{"compound": "NiSi2 (331)", "space_group": "Fm-3m", "system": "outer planes as cut: Ni/Si/Si/Ni at depths of 0.0/0.3/0.9/1.2 Å", "method": "r²SCAN+rVV10//rev-vdW-DF2", "remark": "not checked against measurements", "work function [eV]": 4.78, "measured": "NiSi2 (Fm-3m): work function 5.03 eV"}
{"compound": "diamond cubic Si", "space_group": "Fd-3m", "system": "antimony–vacancy complex (Sb_Si–V_Si), charge -2, spin 1/2, about D3d symmetry, nucleus: Si with 4 Si at 2.35 to 2.36 Å, 3.92 Å from the atom with the most spin, mean of 12 alike", "method": "PBEsol on HSE06 geometries", "remark": "probably depends on the cell's size; sensitive to the k-mesh", "net spin on the atom (in its Voronoi cell) [electrons]": 0.006}